First-principles data

formula & symmetry & case & method & remark & initial-state Ge 2p binding-energy shift from the perfect crystal (mean over 3 atoms 2.9 Å from the defect's centre, the lower in value of 2 sorts there) [eV] & initial-state Ge 2p binding-energy shift from the perfect crystal (mean over 3 atoms 2.9 Å from the defect's centre, the higher in value of 2 sorts there) [eV] & initial-state Ge 2p binding-energy shift from the perfect crystal (mean over 2 atoms 4.0 Å from the defect's centre) [eV] & initial-state Ge 2p binding-energy shift from the perfect crystal (mean over 3 atoms 5.0 Å from the defect's centre) [eV] & initial-state Ge 2p binding-energy shift from the perfect crystal (mean over 3 atoms 5.1 Å from the defect's centre) [eV] \\
\hline
diamond-cubic Ge & Fd-3m & B on Ge's site next to N on Ge's site, at the measured lattice, charge 0 & DFT (r2SCAN) & such values missed their lab check; one k-point can split like atoms by about 0.3 eV & -0.12 & 0.49 & 0.10 & -0.01 & -0.10 \\